First-principles data

According to r²SCAN+D3(BJ), C₁₄H₄Se₁₂ (space group P1̄) has an electron effective mass m* of 2.24 m0.
According to PBEsol, Ba3TiO5 (space group P-43m) has a formation energy per atom of -3.0 eV atom⁻¹.
At the r2SCAN level, Sr2PdH4 (space group I4/mmm) shows a m_h* (harmonic average over directions) of 0.924 m0, a Hill-averaged shear modulus G_H of 21.33 GPa, a Young's modulus (Voigt–Reuss–Hill average) of 54.48 GPa, a stiffness matrix element C11 of 85.14 GPa and a stiffness matrix element C12 of 14.31 GPa.
According to PET-OMat-S (machine-learned potential), SnSb₂O₆ (space group C2/c) has a lowest ω_opt(Γ) (< 0 if imaginary) of 59.74 cm-1.
At the vdW-DF2 level, Fe₄Sb₅O₁₃ (space group P1̄) (cell parameters taken from Fe₄As₅O₁₃) shows a density of states N(E) averaged over approximately E_F ± 0.4 eV of 0.303 states/eV per atom, a spin polarisation in the vicinity of the Fermi level of -61.35 % and a maximum local spin moment of 3.921 μ_B.
According to r²SCAN+D3(BJ)-ATM+SOC, Sc₄SnPTe₂ (space group P2/m) has a density of states N(E) averaged over approximately E_F ± 0.2 eV of 0.385 states/eV per atom.
According to PBEsol, PbVNO₂ (space group P4/mmm) (remark: without LO-TO splitting) has a maximum zone-center phonon frequency (no LO-TO splitting) of 534 cm-1.
According to HSE06, W₃Se₄Te₂ (space group Cm) (under 4.5 GPa) has a density of states N(E) averaged over approximately E_F ± 0.2 eV of 0.294 states/eV per atom.